Simulation summary

When an O atom (bonded to 1 In, 1 Ga and 1 Zn; 2.22 Å from the defect) at interstitial H (charge -1; as a hydroxyl; nearest metals In at 2.5 Å, In at 2.5 Å, In at 2.6 Å, Zn at 2.9 Å and Ga at 3.1 Å) in glassy InGaZnO4 is calculated with r²SCAN (remark: not checked against measurements; a learned potential made the glass; metals trap two of the electrons, and in HSE06 such forms are almost never as stable as charge +1; includes a lasting rearrangement of the glass; without the cell's charged background, about 0.2 eV higher per unit of positive charge; with the core hole its sign may differ), the initial-state oxygen 1s core-electron binding energy minus its mean value in the film without defects is -0.06 eV and the O 1s binding energy shift in the initial-state approximation, relative to the same atom without the defect is 0.39 eV.